Calculated properties

At the r2SCAN, with a whole hole level, La2O2Te (lanthanum oxytelluride) (I4/mmm) (element: O, hole: whole) shows a position of the first maximum in the first derivative of the full-core-hole O K-edge XAS spectrum of 531.1 eV, an O K-edge first-peak energy with a full core hole of 532.6 eV, a σ_abs at the first O K-edge XAS peak (FCH) of 1.102 Mb and an O K-edge XANES main peak position with a full core hole of 532.6 eV.
According to r2SCAN, with a whole hole, dolomite-type MgSn(BO3)2 (element: O, hole: whole) has a position of the first maximum in the first derivative of the full-core-hole O K-edge XAS spectrum of 533.2 eV, an O K-edge first-peak energy with a full core hole of 535.1 eV, a σ_abs at the first O K-edge XAS peak (FCH) of 0.682 Mb and an O K-edge XANES main peak position with a full core hole of 542.9 eV.
According to r2SCAN, with a whole hole, KAuO2 (potassium aurate) (Pmmm) (element: O, hole: whole) has a position of the first maximum in the first derivative of the full-core-hole O K-edge XAS spectrum of 529.7 eV, an O K-edge first-peak energy with a full core hole of 530.2 eV, a σ_abs at the first O K-edge XAS peak (FCH) of 1.519 Mb and an O K-edge XANES main peak position with a full core hole of 530.2 eV.
At the r2SCAN, with a whole hole level, CaPtO3 (Cmcm) (element: O, hole: whole) shows a position of the first maximum in the first derivative of the full-core-hole O K-edge XAS spectrum of 530.3 eV, an O K-edge first-peak energy with a full core hole of 530.7 eV, a σ_abs at the first O K-edge XAS peak (FCH) of 1.446 Mb and an O K-edge XANES main peak position with a full core hole of 530.7 eV.
At the r2SCAN, with a whole hole level, trigonal yttrium oxyfluoride (element: O, hole: whole) shows a position of the first maximum in the first derivative of the full-core-hole O K-edge XAS spectrum of 532.0 eV, an O K-edge first-peak energy with a full core hole of 532.5 eV, a σ_abs at the first O K-edge XAS peak (FCH) of 1.050 Mb and an O K-edge XANES main peak position with a full core hole of 536.3 eV.